Simulation summary

## Pt-Cu-Au-Zn compound Pt₃Cu₁₆Au₂Zn₃ (space group P1), intermediate defect pair
r2SCAN meta-GGA results
D(E) averaged from about 0.4 eV below to about 0.4 eV above E_F: 0.330 states/eV per atom

## vanadium molybdenum silicide (VMoSi) (space group P6̄2m)
DFT (PBEsol) results
volume: 13 Å3/atom

## yttrium sulfide (Y₅S₇) (space group C2/m), Br substituting for S (site 2 of 4), sublattice concentration 1/21
OFR2 results
D(E) averaged from about 0.4 eV below to about 0.4 eV above E_F: 0.251 states/eV per atom

## francium ruthenium fluoride (Fr₂RuF₆) (space group P3̄m1), neutral Ru self-interstitial, supercell of 27 atoms
HSE06 hybrid DFT results
D(E) averaged from about 0.4 eV below to about 0.4 eV above E_F: 0.158 states/eV per atom
spin polarisation of the electronic states near the Fermi level: -74.78 %
net spin magnetization integrated over the cell: 4 μ_B
maximum atom-resolved spin moment: 1.368 μ_B

## magnesium tin telluride (Mg₄SnTe₅) (space group Imm2)
PET-OMat-S (machine-learned potential) results
formation energy from the elements: -0.7 eV per atom

## baryte-type CsMnO₄(001) surface, 4.0 Å thick film
DFT-LDA results
remark: doubtful: it includes the strain energy of another functional's geometry
surface energy σ: 0.2 J m⁻²

## CaRhSiN (space group P4/nmm), (100) surface, 5.8 Å film
r2SCAN+D3(BJ) results
remark: doubtful
work function: 3.7 eV

## Nb-W-Mo compound Nb₄W₃Mo₄ (space group C2/m), (110) face, 13.3 Å thick film
DFT (PBEsol) results
surface energy σ: 3.2 J m⁻²

## yttrium platinum nickel germanide (Y₂Pt₃NiGe₄) (space group C222), Al substituting for Ge (site 2 of 3), sublattice concentration 1/12
HSE06 hybrid DFT results
ΔE_sub: -1.1 eV

## Mo-Ru-Co compound MoRu₄Co (space group P6̄m2), (112̄0) face, 5.4 Å thick film
r2SCAN meta-GGA results
D(E) averaged from about 0.2 eV below to about 0.2 eV above E_F: 1.123 states/eV per atom
spin polarisation of the electronic states near the Fermi level: 5.23 %
maximum atom-resolved spin moment: 2.163 μ_B

## Ag2SnTe3 (space group Fdd2), (010) surface, 6.8 Å film
DFT (PBEsol) results
work function: 5.0 eV

## Mo-Rh compound MoRh₂ (space group Pnma), (100) face, 7.1 Å thick film
PET-OMat-S (machine-learned potential) results
surface energy σ: 2.5 J m⁻²

## Ge₅Nb₂SiW (space group C2)
AM05 results
remark: doubtful: it includes the strain energy of another functional's geometry
formation energy from the elements: -0.3 eV per atom

## sodium lithium titanium fluoride (NaLiTiF₆) (space group P312)
RPA@r2SCAN results
remark: doubtful: it includes the strain energy of another functional's geometry
formation energy from the elements: -3.3 eV per atom

## Hf-Zr-Al compound Hf₂Zr₂Al₃ (space group P6/mmm), Ta substituting for Zr, sublattice concentration 1/12
r2SCAN meta-GGA results
ΔE_sub: 0.8 eV

## W-Pt-Cu compound WPt₃Cu₂ (space group P4/mmm), (101) face, 10.7 Å thick film
rMS-RPBEl results
D(E) averaged from about 0.2 eV below to about 0.2 eV above E_F: 0.663 states/eV per atom

## In2AlAs3 (space group P1), Ga substituting for In (site 1 of 4), 1 in 12
PET-OMAD-S (machine-learned potential) results
ΔE_sub: -0.2 eV

## titanium palladium germanide (TiPdGe) (space group P6̄2m), Hf substituting for Ti, 11.1% Hf doping
vdW-DF3-opt1 results
D(E) averaged from about 0.4 eV below to about 0.4 eV above E_F: 0.606 states/eV per atom

## AgGaS2 (space group P3m1)
PET-OMAD-S (machine-learned potential) results
C44: 10.90 GPa
ν_VRH: 0.425
aggregate compressional wave velocity V_P: 4.238 km s⁻¹
S-wave velocity of the polycrystalline material: 1.531 km s⁻¹
Debye temperature from elastic constants: 196.1 K
experiment: AgGaS2 (I-42d): Poisson's ratio = 0.37, Debye temperature = 255 K (T -> 0 K)

## Nb-Au compound NbAu₄ (space group I4/mmm), (001) face, 10.2 Å thick film
OFR2 results
D(E) averaged from about 0.2 eV below to about 0.2 eV above E_F: 0.461 states/eV per atom

## tetragonal BaO₃Ti, Sr substituting for Ba, sublattice concentration 1/8
DFT (PBEsol) results
ΔE_sub: -0.1 eV

## sodium lithium tungsten oxide (Na₃LiWO₅) (space group P1̄), (110) face, 8.7 Å thick film
WC results
ionization potential (IP): 4.9 eV

## monoclinic Ba₂CoO₇Si₂, neutral H in an interstitial position, supercell of 24 atoms
MGGAC results
net spin magnetization integrated over the cell: 5.002 μ_B
maximum atom-resolved spin moment: 2.719 μ_B

## AsIn₂N (space group P1)
r2SCAN meta-GGA results
lattice parameter a: 3.865 angstrom
cell length b: 6.380 angstrom
lattice parameter c: 10.49 angstrom